DFT results

## Mo2 Nb1 Se2 Te4 (space group #156), biaxial ε_∥ = -1.5%, (0001) plane
rVV10 results
DOS within ~0.2 eV of E_F: 0.604 states/eV per atom
strain energy E_s: 4.826 meV per atom
average in-plane stress (σ_xx + σ_yy)/2 (tensile > 0): -2.163 GPa

## Au1 Ga1 Sr1 Zn2 (space group #44), at the lattice parameters of SrCuZn2Ga
DFT (PBEsol) results
DOS within ~0.2 eV of E_F: 0.462 states/eV per atom
Drude plasma energy ħω_p averaged over directions: 5.676 eV
direction-averaged resistivity scaling figure of merit (ρ_0λ): 11.92 10⁻¹⁶ Ω m²

## Bi3 Sb2 Te1 (space group #164)
WC results
DOS within ~0.2 eV of E_F: 0.621 states/eV per atom

## Mg1 Ti5 (space group #187)
HSEsol results
DOS within ~0.2 eV of E_F: 0.536 states/eV per atom

## Ag1 In3 La2 (space group #156)
DFT (r2SCAN) results
DOS within ~0.2 eV of E_F: 0.163 states/eV per atom

## Pt1 Ti1 Zn1 (space group #63)
HSE03 results
DOS within ~0.2 eV of E_F: 0.300 states/eV per atom

## Ga1 Ti3 (space group #221)
revTPSS results
DOS within ~0.2 eV of E_F: 0.925 states/eV per atom

## Cu3 Ge1 La2 (space group #25)
DFT (LDA) results
DOS within ~0.2 eV of E_F: 0.620 states/eV per atom

## B20 PtAl, [110]–[001] shear strain: +2.25%
DFT (PBEsol) results
DOS within ~0.2 eV of E_F: 0.203 states/eV per atom
strain energy E_s: 1.799 meV per atom
stress in shear: 1.766 GPa

## C2 Ta1 Ti1 (space group #59)
DFT (r2SCAN) results
DOS within ~0.2 eV of E_F: 0.281 states/eV per atom
Hill shear modulus: 218.4 GPa
Young's modulus E in the Hill approximation: 526.5 GPa
Poisson's ratio (Voigt–Reuss–Hill average): 0.205
polycrystalline P-wave velocity: 7.746 km s⁻¹
polycrystalline transverse sound velocity: 4.717 km s⁻¹

## Mg3 Y1 (space group #221)
rMS-RPBEl results
DOS within ~0.2 eV of E_F: 0.827 states/eV per atom
⟨v_F⟩: 4.908 10⁵ m/s

## Hf2Ti2Ru (space group R-3m)
DFT (PBEsol) results
DOS within ~0.2 eV of E_F: 0.726 states/eV per atom
Hill shear modulus: 74.34 GPa
Young's modulus E in the Hill approximation: 190.2 GPa
C11: 241.0 GPa
C12: 101.4 GPa
C13: 88.59 GPa